Computed values

Within r2SCAN+rVV10, a BaI₂ (001) (Pnma)/AlGaN₂ (010) (Pmc2₁) [wurtzite (10-10)] junction, lattice match 3 is found to have an ideal work of separation (W_sep) of 0.626 J m-2, a minimum atom–atom distance between film and substrate of 2.71 angstrom and a dipole potential step across the interface of -1.32 eV.